r²SCAN+rVV10 run on tetragonal MoO2(100) on a cubic Cu3TaS4(110) substrate, lattice match 2 (remark: this method failed a lab check: work of separation) finished: ideal work of separation = 0.760 J m-2
r2SCAN meta-GGA run on amorphous SiO2/HfO2 stack with an oxide layer whose cations are 75% zirconium and 25% lanthanum (remark: a learned potential made the glass) finished: ΔVth = -0.254 V, thickness increment Δt = 2.72 Å, (E − E_crystalline oxide) per cation = 0.102 eV
r²SCAN+rVV10 run on rock-salt LiF(100) on a tetragonal AgLaOS(001) substrate, lattice match 2 finished: ideal work of separation = 0.439 J m-2, shortest interatomic distance across the interface = 2.48 Å, interface dipole = -0.817 eV
a dielectric-dependent hybrid with spin–orbit coupling run on β-Al1.25In0.5Ga0.25O3–β-AlGaO3 heterointerface, strained to β-Ga2O3 (−201) (remark: this method failed a lab check: barrier for holes) finished: band offset VBM(β-Al1.25In0.5Ga0.25O3) − VBM(β-AlGaO3) = 0.270 eV